At the LDA level, Ni2CoSi2 (#139) shows a magnetic moment per atom of 0.16 Bohr magnetons per atom.

According to SevenNet-0 (machine-learned potential), HfZr4SiN2 (#187) has an isotropic shear modulus μ (Hill approximation) of 33.63 GPa, a VRH Young's modulus of 92.77 GPa, a single-crystal elastic constant C11 of 180.2 GPa, a single-crystal elastic constant C12 of 107.4 GPa, a single-crystal elastic constant C13 of 105.3 GPa and a single-crystal elastic constant C33 of 157.3 GPa.

At the rev-vdW-DF2 level, ReVW2S8 (#44) shows a cell parameter a of 3.143 Å, a b-axis lattice constant of 24.63 Å, a lattice constant c of 5.451 Å, a density ρ of 6.779 g/cm^3 and a mean nearest-neighbour distance of 2.384 Å.

At the r2SCAN level, HgAg2SiSe2Te2 (#6) (-3.6% uniaxial strain along [001]) shows a d_max from Si to its first coordination shell of 2.551 Å and an average lateral strain of 1.307 %.